Computed values

[PBEsol, fully quasi-harmonic] Ag2ZnCl4 (silver zinc chloride) (Fd-3m, no. 227): mean linear thermal expansion coefficient at 300 K (full QHA, PBEsol) = 15.1 ppm/°C